Calculated properties

SevenNet-l3i5 (machine-learned potential) run on orthorhombic Sn3ZrO8 in #71, neutral oxygen-site vacancy (VO) (site 3 of 3), 24-atom cell, from the pure elements finished: formation energy = 4.29 eV
TPSS run on HfO2 in Pca21, neutral Li interstitial, 24-atom cell, Hf-rich (remark: doubtful: it includes the strain energy of another functional's geometry) finished: formation energy = 2.15 eV
DFT (r2SCAN) run on trigonal Ga3InAl2N3P3 in #157, neutral gallium-on-aluminum antisite (GaAl), 36-atom cell, from the pure elements finished: formation energy = 1.45 eV
PBE+D3(BJ) run on trigonal MoNbS2Se2 in #156, neutral interstitial fluorine atom (F_i), under -0.8% of biaxial strain in the (0001) plane, 24-atom cell, from the pure elements finished: formation energy = -0.42 eV
r2SCAN+D4 run on trigonal Al2GaAs2P in #156, neutral arsenic-on-aluminum antisite (AsAl) (next to 3 As and 1 P), 24-atom cell, from the pure elements finished: formation energy = 2.82 eV
DFT (PBEsol) run on V6O7F5 in Amm2, neutral O vacancy (site 1 of 3), 36-atom cell, from the pure elements finished: formation energy = 5.36 eV
DFT (PBEsol) run on MgCdZnO3 in P21, neutral Zn-on-Cd antisite, 24-atom cell, from the pure elements finished: formation energy = -0.79 eV
AM05 run on orthorhombic Ti3ZrO8 in #21, neutral titanium-site vacancy (VTi) (site 2 of 2), 36-atom cell, from the pure elements (remark: doubtful: it includes the strain energy of another functional's geometry) finished: formation energy = 15.10 eV
DFT (r2SCAN) run on trigonal Mo4STe7 in #156, neutral tellurium-site vacancy (VTe) (site 3 of 7), 36-atom cell, from the pure elements (remark: doubtful: it includes the strain energy of another functional's geometry) finished: formation energy = 2.42 eV
MACE-MPA-0 (machine-learned potential) run on trigonal Zn4S3Se in #156, neutral sulfur-site vacancy (VS) (site 1 of 3), 32-atom cell, from the pure elements finished: formation energy = 3.93 eV
PW91 run on Hf3ZrO8 in Pmm2, neutral O vacancy (site 6 of 6), 24-atom cell, from the pure elements (remark: doubtful: it includes the strain energy of another functional's geometry) finished: formation energy = 6.05 eV
DFT-LDA run on WSe2, neutral tungsten-site vacancy (VW) in a sheet, 36-atom cell, W-rich (remark: doubtful: it includes the strain energy of another functional's geometry) finished: formation energy = 5.81 eV
DFT (PBEsol) run on tetragonal InScN2 in #141, neutral indium-on-scandium antisite (InSc), 32-atom cell, from the pure elements finished: formation energy = 4.35 eV
MACE-MPA-0 (machine-learned potential) run on Sr2TiNbO6 in P4/mmm, neutral O vacancy (next to 2 Ti), 30-atom cell, from the pure elements finished: formation energy = 5.70 eV
PW91 run on tetragonal LiBSiO4 in #82, neutral boron-on-silicon antisite (BSi), 35-atom cell, from the pure elements (remark: doubtful: it includes the strain energy of another functional's geometry) finished: formation energy = 3.37 eV
DFT (PBE) run on trigonal Zn2CdTe3 in #156, neutral cadmium-on-tellurium antisite (CdTe) (next to 1 Cd and 3 Zn), 24-atom cell, from the pure elements finished: formation energy = 2.80 eV
SevenNet-l3i5 (machine-learned potential) run on In3GaSe4 in P3m1, neutral In vacancy (site 2 of 3), 32-atom cell, from the pure elements (remark: doubtful: it includes the strain energy of another functional's geometry) finished: formation energy = 1.66 eV
DFT (r2SCAN) run on trigonal VTi2CN2 in #156, neutral titanium-site vacancy (v_Ti) (next to 6 N), 24-atom cell, from the pure elements finished: formation energy = 3.61 eV
PBEsol+D3(BJ) run on BaSr4O5 in Immm, neutral O vacancy (site 3 of 3), 30-atom cell, from the pure elements (remark: doubtful: it includes the strain energy of another functional's geometry) finished: formation energy = 7.08 eV
DFT (PBE) run on hexagonal ZrHfN2 in #187, neutral hafnium-site vacancy (VHf), 36-atom cell, from the pure elements finished: formation energy = 3.73 eV
DFT (r2SCAN) run on PdHf2 in Fm-3m, neutral O interstitial, 24-atom cell, Hf-rich finished: formation energy = -3.34 eV
DFT (PBEsol) run on hexagonal RhB in #194, neutral boron-site vacancy (VB), 32-atom cell, B-rich finished: formation energy = 0.76 eV
LDA+SOC run on L12 Rh3Th, neutral thorium-on-rhodium antisite (ThRh), 32-atom cell, Th-rich (remark: doubtful: it includes the strain energy of another functional's geometry) finished: formation energy = -1.05 eV
PBE+D3(BJ) run on HgZnTe2 in P3m1, neutral O interstitial, 36-atom cell, from the pure elements (remark: doubtful: it includes the strain energy of another functional's geometry) finished: formation energy = -0.56 eV